Calculated properties

When Os2Al3 (I4/mmm, tetragonal) (monocrystalline with (100) top facet, current flow along [010], zero surface specularity) is calculated with r2SCAN + a Boltzmann size-effect model (remark: not checked against measurements; its bulk resistivity comes from a calculation that missed its lab check), the 295 K resistivity of a square nanowire, 5 nm × 5 nm cross-section is 22.1 μΩ cm, the 295 K resistivity of a square nanowire, 10 nm × 10 nm cross-section is 16.2 μΩ cm and the 295 K resistivity of a square nanowire, 20 nm × 20 nm cross-section is 13.0 μΩ cm.
When RhSi (Pnma) ((011) top surface, current along [100], single crystal with fully diffuse surfaces) is calculated with r2SCAN + a Boltzmann size-effect model (remark: not checked against measurements; its bulk resistivity comes from a calculation that missed its lab check), the 295 K resistivity of a square nanowire, 5 nm × 5 nm cross-section is 606 μΩ cm, the 295 K resistivity of a square nanowire, 10 nm × 10 nm cross-section is 417 μΩ cm and the 295 K resistivity of a square nanowire, 20 nm × 20 nm cross-section is 326 μΩ cm.
We ran r2SCAN + a Boltzmann size-effect model on LuNi2Si2 (I4/mmm, tetragonal) (monocrystalline with (110) top facet, current flow along [1-11], zero surface specularity) (remark: not checked against measurements; its bulk resistivity comes from a calculation that missed its lab check) and found that its 295 K resistivity of a square nanowire, 5 nm × 5 nm cross-section is 29.2 μΩ cm, its 295 K resistivity of a square nanowire, 10 nm × 10 nm cross-section is 21.3 μΩ cm and its 295 K resistivity of a square nanowire, 20 nm × 20 nm cross-section is 17.4 μΩ cm.
We ran r2SCAN + a Boltzmann size-effect model on SrPd5 (P6/mmm, hexagonal) (monocrystalline with (10-11) top facet, current flow along [-12-10], zero surface specularity) (remark: not checked against measurements; its bulk resistivity comes from a calculation that missed its lab check) and found that its 295 K resistivity of a square nanowire, 5 nm × 5 nm cross-section is 46.3 μΩ cm, its 295 K resistivity of a square nanowire, 10 nm × 10 nm cross-section is 34.4 μΩ cm and its 295 K resistivity of a square nanowire, 20 nm × 20 nm cross-section is 28.1 μΩ cm.